Computed values

Task: estimate the vdW-DF-cx result for In₃Li₅O₄ [No. 3].
Answer: density of states within about 0.4 eV of the Fermi level 0.129 states/eV per atom

Q: What does PW91 give for AgIn5S8 [F-43m] (+2% biaxial strain in the (001) plane, other dimensions held) (remark: doubtful)?
A: The density of states within about 0.4 eV of the Fermi level is 0.062 states/eV per atom.

Task: estimate the GGA-PBE result for SnWS₄ [No. 74] (+0.5% equibiaxial strain in (001)).
Answer: density of states within about 0.4 eV of the Fermi level 0.371 states/eV per atom, energy relative to the unstrained cell 0.265 meV/atom and mean in-plane stress, positive in tension 0.348 GPa

Q: What does GGA-PBE give for Hf2ZrNbO8 [Pmm2] (+0.75% biaxial strain in the (001) plane) (remark: doubtful)?
A: The density of states within about 0.4 eV of the Fermi level is 0.256 states/eV per atom.

Task: estimate the LDA result for SnTiNb2S8 [P3m1].
Answer: density of states within about 0.4 eV of the Fermi level 0.365 states/eV per atom

Q: What does r2SCAN+SOC give for Nb₃AlC₂ [No. 194]?
A: The density of states within about 0.4 eV of the Fermi level is 0.266 states/eV per atom.

Q: What does optB88-vdW give for ordered W₀.₅Mo₀.₅Te₂ [No. 11]?
A: The density of states within about 0.4 eV of the Fermi level is 0.308 states/eV per atom.

Q: What does LDA give for MnFe₃Ge₈ [No. 21] (+2% strain along the [010] axis, no transverse cell relaxation)?
A: The density of states within about 0.4 eV of the Fermi level is 0.589 states/eV per atom, the spin polarisation near the Fermi level is -19.68 %, the largest spin moment on one atom is 1.197 μB, the energy relative to the unstrained cell is 4.743 meV/atom and the uniaxial stress, positive in tension is 5.581 GPa.

Task: estimate the GGA-PBE result for CoPt₃Ni₂Cu₆ [No. 25].
Answer: density of states within about 0.4 eV of the Fermi level 0.802 states/eV per atom, spin polarisation near the Fermi level -22.95 % and largest spin moment on one atom 1.685 μB

Q: What does LDA (VWN) give for Ag₅CuSn₆ [No. 164]?
A: The density of states within about 0.4 eV of the Fermi level is 0.336 states/eV per atom.

Task: estimate the optB88-vdW result for Ti₂Re₂S₇Se [No. 156] (remark: doubtful).
Answer: density of states within about 0.4 eV of the Fermi level 0.575 states/eV per atom

Q: What does LAK give for Mo₂Si₅C₇ [No. 160] (+3% equibiaxial strain in (0001))?
A: The density of states within about 0.4 eV of the Fermi level is 0.244 states/eV per atom.

Q: What does GGA-PBE give for Nb4AlC3 [P63/mmc] (-1.5% uniaxial strain along [1-100])?
A: The density of states within about 0.4 eV of the Fermi level is 0.283 states/eV per atom.

Task: estimate the rVV10 result for Ga2NI [P3m1].
Answer: density of states within about 0.4 eV of the Fermi level 0.313 states/eV per atom

Q: What does r²SCAN give for WCr3O12 [Pmm2] (on the lattice of WRe3O12)?
A: The density of states within about 0.4 eV of the Fermi level is 0.217 states/eV per atom and the largest spin moment on one atom is 0.570 μB.

Q: What does r2SCAN+rVV10 give for Ta₃WS₈ [No. 44]?
A: The density of states within about 0.4 eV of the Fermi level is 0.478 states/eV per atom.